## S1 Te3 Zn4 (2 3 0) [Pmc2<sub>1</sub>, orthorhombic]
r2SCAN results
E<sub>surf</sub>: 0.29 J m-2

## Sc7Ti4N12 [P-1], (21-2) surface
PBEsol results
E<sub>surf</sub>: 1.25 J m-2

## Al1 As1 Be1 Te1 [P6<sub>3</sub>mc, hexagonal]
r2SCAN results
volume per atom: 22.8 Å^3/atom

## MgB2C2 [Cmce], temperature: 300
r2SCAN results
c-axis lattice thermal conductivity at room temperature from the Boltzmann transport equation with r2SCAN: 10.74 W m⁻¹ K⁻¹
lattice thermal conductivity enhancement on isotopic purification at room temperature (r2SCAN): 12.0 %

## Sc3Al8Ge [Pmmm], (010) surface
r2SCAN results
E<sub>surf</sub>: 1.25 J m-2

## F6 Si1 Zn1 [R-3, rhombohedral], temperature: 300, mass of: Zn, mass: 24.3
Boltzmann equation in r2SCAN, with Zn's mass set to 24.3 results
relative coherence contribution to the lattice thermal conductivity at room temperature (BTE, r2SCAN, one element's mass changed): 5.38 %
relative weight of four-phonon processes in the scattering of heat-conducting phonons at room temperature after changing the mass of one atomic species (r2SCAN Boltzmann transport): 18.4 %
phonon mean free path at 50% cumulative lattice thermal conductivity at room temperature (BTE, r2SCAN, one element's mass changed): 25.1 nm
lattice thermal conductivity along the a axis at room temperature from the Boltzmann transport equation in r2SCAN with the atomic mass of one element changed: 6.20 W m⁻¹ K⁻¹
b-direction κ<sub>ph</sub> at room temperature from the Peierls–Boltzmann equation at the r²SCAN level, with one element assigned a different atomic mass: 6.20 W m⁻¹ K⁻¹
c-axis lattice thermal conductivity at room temperature from the Boltzmann transport equation in r2SCAN with the atomic mass of one element altered: 7.94 W m⁻¹ K⁻¹

## B1 Mo1 O3 [C2/c, monoclinic]
HSE06 results
volume per atom: 8.7 Å^3/atom

## InSn4Sb7 [P-3m1]
r2SCAN+rVV10 results
plasma frequency anisotropy ω<sub>p</sub>,mid/ω<sub>p</sub>,max along the principal axes: 1
solar absorptivity of a planar surface: 17 %
daylight transmittance at a film thickness of 10 nm: 13 %
plasmonic figure of merit −ε′/ε″ at 633 nm: 1.39
reflectivity R(λ = 633 nm): 84 %
difference in reflectivity between polarization directions at a wavelength of 633 nm: 0 points